CoCp(CO)2 adsorbed on Si(100)-(2×1), with one H on each dimer atom, coverage 0.85 per nm², intact / r2SCAN+rVV10 / energy cost of deforming the surface to its adsorbed geometry: 0.01 eV / deformation energy of the adsorbate: 0.00 eV / interaction energy of the strained adsorbate and surface in the distortion/interaction analysis: -0.44 eV / nonlocal dispersion component of E_ads: -0.33 eV